Computed values

Within PBEsol on HSE06 bands + SOC, B2NP (space group I-42d, No. 122) (remark: doubtful) is found to have a μe along c at 300 K of 137.7 cm²/(V s), a one-third of the trace of the hole mobility tensor at 300 K of 106.4 cm²/(V s) and a c-axis hole mobility at 300 K of 103.1 cm²/(V s).